crystal, case, method, remark, energy change from the start of the path to s = 0.33 Å [meV per 4-atom cell], energy change from the start of the path to s = 0.74 Å [meV per 4-atom cell], energy change from the start of the path to s = 1.14 Å [meV per 4-atom cell], energy change from the start of the path to s = 1.47 Å [meV per 4-atom cell], energy change from the start of the path to s = 1.91 Å [meV per 4-atom cell], energy change from the start of the path to s = 2.25 Å [meV per 4-atom cell]
"single layer SnSiS2 of SnS type (upper: Si and S, lower: Sn and S)", "coherent polarization switching at fixed lattice, s = path length over all atoms", r2SCAN+rVV10, "not checked against measurements; the gap closes away from the polar form, so it's sensitive to the k-mesh", 196.6, 335.4, 256.1, 258.5, 271.9, 497.1